Si(100)-(2×1), with one OH and one H on each dimer, and every OH on the same side of the row, etch step (*Si)2(*SiH)Si(OH) + HF(g) + HF(g) → (*Si)2SiF(OH) + *SiH2 + HF(g) (HF breaking the Si-Si dimer bond, with a second HF as the proton's relay), 1.18 nm² cell | transition-state theory on ωB97M-V//r²SCAN+rVV10 (remark: r2SCAN+rVV10 missed its lab check on barriers; a higher saddle may lie on the way; the surface is metastable, as it has a lower form) | lg(k/s⁻¹) at 25 °C, reactant already adsorbed -20.1 | lg(k/s⁻¹) at 250 °C, reactant already adsorbed -5.6 | lg(k/s⁻¹) at 600 °C, reactant already adsorbed 2.2